[RPBE on rescaled rev-vdW-DF2 geometries] interstitial N in the subsurface of Sc-terminated ScSi(010), axes c < a < b, the most weakly bound atom of an adsorbed layer of 10.3 N atoms/nm² (6 per cell), with the others left on the surface, most stable site 2.15 to 4.3 Å deep (remark: the same calculation in rev-vdW-DF2 missed its lab check on pure metals; a host atom moved far off its site): energy relative to adsorbed N = 0.40 eV
[RPBE on rescaled r2SCAN geometries] additional He atom in a-TaN, mean over cells, most stable site half filled in equilibrium with ideal He gas (remark: not checked against measurements; a learned potential made the glass): log₁₀ P (gas pressure P in bar) at 25 °C = 21.5, log₁₀ P (gas pressure P in bar) at 100 °C = 18.4, log₁₀ P (gas pressure P in bar) at 400 °C = 12.8
[harmonic transition-state theory on rev-vdW-DF2] reaction Rh(hfac)(CO)2* → Rh(CO)2* + hfac* on Rh(111) precovered with 5.7 NH per nm², 1.57 nm² cell, hfac: hexafluoroacetylacetonate (remark: this method missed its lab check on clean surfaces' barriers; the barrier may be too high, as the path starts above the reactants' lowest state; may be too fast, as any rise to the separated fragments isn't counted): 200 °C forward rate constant, log10(k/s⁻¹) = -12.4, 300 °C forward rate constant, log10(k/s⁻¹) = -7.9, 400 °C forward rate constant, log10(k/s⁻¹) = -4.7, base-10 logarithm of the reaction probability per incident gas molecule at 300 °C, if not blocked by the layer = -2.9
[HSE06-D3(BJ)//r2SCAN+rVV10] rutile-structured GeO₂ (110) surface without adsorbates, etch step *GeCl2 + HCl(g) → *GeCl2-Cl + H (on 1 O) (HCl splitting its H-Cl bond; once the site has reacted with 2 HCl), A_cell = 1.07 nm² (remark: not checked against measurements; sensitive to the slab's thickness): adsorption energy ΔE_ads of the unreacted species (more negative = more strongly bound) = -0.53 eV
[HSE06] rutile TiO₂ (P4₂/mnm), substitutional vanadium on the Ti site, charge -1, spin 1, about D2h symmetry, nucleus: Ti with 6 O at 1.93 to 2.00 Å, 3.57 Å from the atom with the most spin, mean of 4 alike (remark: not checked against measurements): e²qQ/h of ⁴⁷Ti = -20.5 MHz, electric field gradient asymmetry parameter = 0.50
[HSE06 on r2SCAN geometries] amorphous Ga-Zn oxide (Ga:Zn = 1:2), Zn atom (neighbours O at 1.85, 1.86 and 2.00 Å; nearest metal Zn at 2.87 Å; 4.52 Å from the defect) at an O vacancy holding one H (charge 0; as H on metal; the missing O was bonded to 1 Ga and 2 Zn; nearest metals Zn at 1.7 Å, Ga at 1.9 Å, Zn at 2.3 Å, Zn at 3.2 Å and Zn at 3.4 Å) (remark: a learned potential made the glass; it may ionize in a larger cell; this form is never the stable one in HSE06): local s spin magnetization inside the PAW sphere = 0.004 electrons, p spin population ρp inside the atom's PAW sphere = 0.002 electrons, on-site d spin population (PAW sphere) = 0.000 electrons
[HISS] monoclinic HfO₂, substitutional N on the O site paired with substitutional Ta on the Hf site (N_O–Ta_Hf), O sublattice position coordinated by 4 Hf atoms, mean separation 2.20 Å, total spin magnetization 1 μB (charge state +1), 0 μB (charge state 0), metastable state of the +1 defect (remark: one charge is never the lowest (negative U); such values missed their lab check): 0 K emission peak width (FWHM) for capture of a CBM electron by the +1 charge state = 0.56 eV
[TASK] interstitial O near the SiO₂/Si₀.₇₅Ge₀.₂₅(001) interface, with the Si₀.₇₅Ge₀.₂₅ strained to Si, 0.1 Å into the Si₀.₇₅Ge₀.₂₅ from interface 1, 2 Si neighbours at charge 0, 2 Si at charge -2 (remark: one site in one model; its rebonding leaves an atom further out short of a bond; the same calculation in HSE06 missed its lab check): Hubbard U of the defect level, U_eff, with q = -1 as the middle charge state = -2.82 eV
[r2SCAN on HSE06 geometries] monoclinic ZrO₂, substitutional Cl on the O site paired with substitutional La on the Zr site (Cl_O–La_Zr), charge -1, spin 1/2, on the O site with 3 Zr at a mean 2.09 Å, about C1 symmetry, nucleus: Zr with 7 O at 2.05 to 2.28 Å, 5.57 Å from the atom with the most spin (remark: hardly checked against measurements for such a metal; much of the isotropic part may be the PAW potential's error; the isotropic part is numerically unsure by about 3 MHz; the orbital term is left out, and may be large; the isotropic part lacks core polarization; in a test radical the isotropic part was over 25% off the all-electron value): ⁹¹Zr isotropic hyperfine coupling constant = -4.42 MHz
[ωB97M-V/C-PCM//B3LYP-D4] breaking of the Cd-Se bond in a cluster model of CdSe, Cd(OH)(H₂O)₂-SeH, on reaction with H₃PO₄ in the aqueous phase, microsolvated by 3 additional H2O, c(etchant) = 1 mol/L, direct path without an adduct (remark: this method missed its lab check; includes the metal's uptake of water; the metal may hold too few waters): Gibbs free energy of association of the separated reactants into the reactant complex at 25 °C = -66.6 kJ mol⁻¹, Gibbs energy of the transition state relative to the separated reactants (2 Cd-O bonds form and Cd-Se breaks, 25 °C) = -23.3 kJ/mol, ΔG of the product complex vs. separated reactants (25 °C) = -29.9 kJ mol⁻¹
[optB88-vdW//rev-vdW-DF2] the reaction Al(N(CH3)2)(dmap)* → Al(N(CH3)2)* + dmap* on Al-terminated Ni2Al3(10-11), dmap: 1-dimethylamino-2-propoxide (remark: this method puts whole depositions too far uphill): energy of reaction with all species adsorbed separately = 0.23 eV
[RPBE ΔSCF on r2SCAN+rVV10 geometries] bare (111)-oriented palladium surface, C atom (in C5H5; bonded to H and 2 C, and to Pd of the surface; one of 5 alike) of reacted MgCp2 (split into C5H5Mg (on Pd) and C5H5 (on Pd)), surface concentration Γ = 0.95 nm⁻² (remark: its lab check passed, but had no case like this; other products may be lower): EB(C 1s) (EF = 0, calibrated to one experimental line) = 284.10 eV
[r2SCAN] indium zinc oxide (amorphous, 1 In per 1 Zn), O atom (bonded to 1 In and 3 Zn; 3.71 Å from the defect) at an O vacancy (charge 0; the missing O was bonded to 1 In and 2 Zn; nearest metals Zn at 1.7 Å, In at 1.8 Å, Zn at 2.3 Å, Zn at 3.4 Å and Zn at 3.5 Å) (remark: such values missed their lab check; a learned potential made the glass; the structure isn't a minimum in HSE06): ¹⁷O quadrupolar coupling constant C_Q = 3.27 MHz, quadrupolar asymmetry parameter ηQ = 0.56
[LAK on r2SCAN geometries] indium gallium oxide (amorphous, 1 In per 1 Ga), O atom (bonded to 1 In and 2 Ga; 3.43 Å from the defect) at an O vacancy with one H 4.3 Å away (charge -1; as H on metal; the missing O was bonded to 1 In and 2 Ga; the metals nearest to the vacant site are Ga at 1.6 Å, Ga at 1.7 Å, In at 1.8 Å, Ga at 2.7 Å and Ga at 4.2 Å) (remark: such values missed their lab check; a learned potential made the glass; metals trap two of the electrons, and in HSE06 such forms are almost never as stable as charge +1): ¹⁷O quadrupolar coupling constant C_Q = 3.61 MHz
[binary-encounter-Bethe (BEB) theory on G0W0 levels//ωB97X-D3(BJ)] gaseous ReO2(NMe2), name: (dimethylamido)dioxorhenium (remark: not checked against measurements): peak electron-impact TICS = 16.2 Å², electron kinetic energy at the ionisation cross-section peak (E_peak) = 80 eV
[TASK on r2SCAN+rVV10 geometries] O-doped 2H-MoS₂ (P63/mmc, 6.25% of S sites substituted, 2.3×10²¹ cm⁻³), layered bulk, neutral dopants in a periodic supercell, undoped r2SCAN+rVV10 lattice parameters, without SOC (remark: not checked against measurements): ΔE_VBM (doped minus undoped, host cores aligned) = 0.079 eV, band-unfolding weight of the VBM state = 92 %, proportion of the VBM wavefunction residing on O = 5.3 %, ΔE_CBM (doped minus undoped, host cores aligned) = 0.077 eV, spectral weight PKm(k) of the conduction band edge state = 94 %, fraction of the conduction band edge state on oxygen = 1.4 %
[HSE06] oxygen vacancy (V_O) in amorphous indium gallium oxide with In:Ga = 1:2, 5 sites averaged, 2 In and 1 Ga around the O site (remark: a learned potential made the glass; not checked against measurements): lowest single-hop vacancy migration barrier, charge +2 = 0.77 eV
[PBE0-D3(BJ)/SMD//B3LYP-D4 with no outer waters] ligand substitution [Co(CH₂N₅)(H₂O)₅]²⁺ + CH₂N₅⁻ ⇄ [Co(CH₂N₅)(CH₃N₅)(OH)(H₂O)₃]⁺ + H₂O in aqueous medium, ligand, in any protonation state: 5-aminotetrazolate (remark: the same calculation in ωB97M-V/SMD missed its lab check; the method's mean absolute error on like measurements is 10.0 log units; a ligand is largely a radical, so the oxidation state is only formal): log₁₀ K_bind (25 °C) = 4.8
[DD-PBE0 on HSE06 geometries] 3C-SiC (F-43m), substitutional Cu on the Si site (Cu_Si), 3C polytype, charge -1, spin 1, about C3v symmetry, nucleus: Cu with 4 C at 1.99 to 2.02 Å, part of the defect and with the most spin (remark: transition-metal guests' couplings missed their lab check; much of the isotropic part may be the PAW potential's error; the orbital term is left out, and may be large): A_iso(⁶³Cu) = -124 MHz
[HSE06] ordered Hf₀.₅Zr₀.₅O₂ (Pc), substitutional Y on the Hf site paired with an O vacancy (Y_Hf–V_O), polar orthorhombic phase, Hf and Zr in alternate (001) planes, charge 0, spin 1/2, on the O site with 2 Hf and 1 Zr at a mean 2.11 Å, about C1 symmetry, nucleus: Zr with 6 O at 2.03 to 2.22 Å, with the most spin (remark: the isotropic part lacks core polarization): Zr-91 spin-dipolar hyperfine constant A_dip (A∥ = A_iso + 2A_dip) = -12.9 MHz
[PBEsol] Cr₁/h-BN monolayer (single adatom) (remark: the same calculation in r2SCAN+rVV10 missed its lab check on metal adatoms): adatom binding energy relative to the free atom (negative = bound) = -0.204 eV
[B3LYP-D4/C-PCM] second transition state in the aqueous cleavage of the Si-O bond of SiF-O at a bridgehead of the cage Si(OSiH2O)3SiH (a cluster model of SiO2) by HF with H3O⁺, 3 further explicit waters, etchant at 1 mol/L, its parts already together, associative path; at this point: H transfer: internuclear distance of the scissile Si–O bond to the leaving group = 1.862 Å, imaginary-mode frequency νi (magnitude) = 519 cm-1
[transition-state theory on r2SCAN+rVV10] hydrogenated amorphous silicon carbide (SiC:H) with 42% H (modelled as Si40C44H60), reaction Si-C + H2S → Si-SH + H-C of one molecule with one Si-C bond, at one 1.88 Å bond picked as typical, with the attacked Si bonded to 4 C, and the leaving C to 2 H and 2 Si at angles of 107°, 108° and 111° to the bond (remark: not checked against measurements; the glass is a bond-switching model; no tunnelling or back reaction): log10 of the pre-exponential factor in s⁻¹ at 900 °C, including the zero-point contribution = 11.7
[r2SCAN] wurtzite AlN (P63mc), Ti on Al's site next to Zr on Al's site, in its lowest form at each charge (remark: not checked against measurements): lowest diagonal component of the elastic dipole tensor in its principal axes, for charge state +1 and a Fermi level at the valence band edge (positive if it swells the crystal) = 12.8 eV, P2 (principal elastic dipole components ordered P1 ≤ P2 ≤ P3, positive = expansive), q = +1, EF = E_VBM = 18.0 eV, maximum eigenvalue of the elastic dipole tensor Pij for q = +1 and EF = E_VBM (positive = expansive) = 19.0 eV